Simulation summary

Formula	Space group	Theory	Result
Sc2AlInSi4O14	C2	DFT-r2SCAN	average distance between In and its 6 nearest neighbours 2.146 angstrom; average distance between Al and its 6 nearest neighbours 1.953 angstrom
ordered Sc0.6In0.4N	C2/m	DFT-PBE	average distance between In and its 6 nearest neighbours 2.331 angstrom
Cu2ScInW4O16	C2	DFT-PBEsol	average distance between In and its 6 nearest neighbours 2.155 angstrom; average distance between Sc and its 6 nearest neighbours 2.115 angstrom
InBiF4	P21	DFT-PBE	average distance between In and its 6 nearest neighbours 2.834 angstrom
Ag3In2BiO6	C2/m	DFT-PBEsol	average distance between In and its 6 nearest neighbours 2.193 angstrom; average distance between Bi and its 6 nearest neighbours 2.350 angstrom
YInSc2N4	Pmm2	DFT (LDA)	average distance between In and its 6 nearest neighbours 2.336 angstrom
YIn3As2Br6	Fmmm	DFT-PBEsol	average distance between In and its 6 nearest neighbours 2.810 angstrom
Al2InGa3N6	C2/m	DFT-PBE	average distance between In and its 6 nearest neighbours 2.239 angstrom; average distance between Al and its 6 nearest neighbours 2.098 angstrom
YInSc4N6	Cmmm	DFT (LDA)	average distance between In and its 6 nearest neighbours 2.298 angstrom
ScInGeSiO7	P1	DFT-PBEsol	average distance between In and its 6 nearest neighbours 2.184 angstrom
Sc2InGaAl4O12	P1	DFT-PBEsol	average distance between In and its 6 nearest neighbours 2.164 angstrom
Sc6AlInN8	P2	DFT-r2SCAN	average distance between In and its 6 nearest neighbours 2.291 angstrom; average distance between Al and its 6 nearest neighbours 2.174 angstrom
ScIn2Al3Mg3O12	Cm	DFT-r2SCAN	average distance between In and its 6 nearest neighbours 2.188 angstrom; average distance between Sc and its 6 nearest neighbours 2.142 angstrom
AlInSc3N5	Imm2	DFT-PBEsol	average distance between In and its 6 nearest neighbours 2.260 angstrom
InSbSeTe2	Pm	DFT-PBE	average distance between In and its 6 nearest neighbours 2.964 angstrom
ScInAlGaO6	Cm	DFT-PBEsol	average distance between In and its 6 nearest neighbours 2.170 angstrom; average distance between Sc and its 6 nearest neighbours 2.125 angstrom
YInSi2O7	C2	DFT-PBEsol	average distance between In and its 6 nearest neighbours 2.175 angstrom; average distance between Y and its 6 nearest neighbours 2.261 angstrom
wolframite InTaO4	P2/c	DFT-r2SCAN	average distance between In and its 6 nearest neighbours 2.173 angstrom
In2GeSiO7	Cm	DFT-PBE	average distance between In and its 6 nearest neighbours 2.205 angstrom
ordered Sc0.5In0.5N	C2/m	DFT (LDA)	average distance between In and its 6 nearest neighbours 2.297 angstrom